[r²SCAN+D3(BJ)-ATM] Hf₄S₁₀Zr in P3̄m1, No. 164, substitutional niobium impurity at the hafnium site (Nb_Hf) (site 1 of 2), sublattice concentration 1/12: net spin moment of the cell = 1 μB, largest spin moment on one atom = 0.602 μB
[DFT (LDA)] LaYSc6 in P-6m2 (remark: doubtful: it includes the strain energy of another functional's geometry): formation energy = 0.09 eV/atom